Calculations on Cd substituting for Si in β-trisilicon tetranitride (charge 0, spin 1, about Cs symmetry, nucleus: N with 2 Si at 1.71 Å and 1 Cd at 2.13 Å, 3.22 Å from the atom with the most spin) with r²SCAN on HSE06 geometries yield a quadrupole coupling eQVzz/h of ¹⁴N of 3.28 MHz and a net spin on the atom (in its Voronoi cell) of 0.537 electrons.
Calculations on Mg substituting for B next to Mg substituting for B in h-boron nitride [P63/mmc, hexagonal] (at the measured lattice, charge -1, spin 1/2, about C1 symmetry, nucleus: N with 2 B at 1.40 Å and 1 Mg at 1.94 Å, 2.73 Å from the atom with the most spin) with r²SCAN on HSE06 geometries (remark: this charge is never the stable one) yield a quadrupole coupling eQVzz/h of ¹⁴N of -2.43 MHz and a net spin on the atom (in its Voronoi cell) of 0.060 electrons.
Calculations on a Ga-on-As antisite defect next to N substituting for As in zinc-blende gallium(III) arsenide [F-43m, cubic] (charge +1, spin 1/2, about C1 symmetry, nucleus: N with 4 Ga at 2.03 to 2.07 Å, part of the defect, 3.99 Å from the atom with the most spin) with r²SCAN on HSE06 geometries yield a quadrupole coupling eQVzz/h of ¹⁴N of -0.24 MHz and a net spin on the atom (in its Voronoi cell) of 0.003 electrons.
Calculations on Ca on Ga's site next to Cd on Ga's site in wurtzite GaN [P63mc] (charge +1, spin 3/2, about C1 symmetry, nucleus: N with 3 Ga at 1.96 to 1.98 Å and 1 Ca at 2.26 Å, with the most spin) with r²SCAN on HSE06 geometries (remark: a state with opposed spins is lower; the ground state is unsure) yield a quadrupole coupling eQVzz/h of ¹⁴N of 2.43 MHz and a net spin on the atom (in its Voronoi cell) of 0.605 electrons.